## Lu2Sn2O7 (lutetium stannate) [No. 227], Ti atom occupying a Lu lattice site (Ti(Lu)), substituted fraction x = 1/8
MACE-MPA-0 (machine-learned potential) results
substitutional energy: 3.2 eV